[DFT-HSE06] bulk 2H-molybdenum(IV) sulfide (P6_3/mmc), migration of the titanium interstitial, 2+ charge state, unpaired electrons: 2 (remark: r2SCAN's barrier changed by -0.16 eV from the smaller supercell to the larger, so it may not be converged in the cell's size): migration barrier (within the (0 0 1) plane) = 1.07 eV
[DFT-r2SCAN] ZnTe (zinc telluride), migration of the bromine interstitial, 1+ charge state (remark: The final single points moved r2SCAN's barrier by -0.15 eV, so it depends on the k-points, or on which electronic state a run finds): migration barrier (in all three dimensions) = 0.55 eV
[DFT-r2SCAN] rutile stannic oxide, migration of the aluminum interstitial, 3+ charge state (remark: this method missed its lab check): migration barrier (along [0 0 1]) = 0.25 eV
[DFT-r2SCAN] Si (Fd-3m), C migration by the interstitial mechanism, diamond-cubic, charge 0: migration barrier (in all three dimensions) = 0.65 eV